* amorphous Sc2O3, reaction Sc-O + HF → Sc-F + H-O of one molecule with one Sc-O bond, at one 2.04 Å bond picked as typical, with the attacked Sc bonded to 5 O, and the leaving O to 4 Sc at angles of 88°, 89° and 134° to the bond, in the product: r²SCAN+rVV10 (remark: a learned potential made the glass; other bonds change too; the molecule falls apart with no barrier; the attacked bond doesn't fully break) d(Sc–O) between the attacked and leaving atoms 2.36 Å, separation between the Sc under attack and the incoming molecule's F 2.08 Å, distance between the F of the molecule and the transferred H 2.92 Å, interatomic distance between the departing O and the migrating H 0.99 Å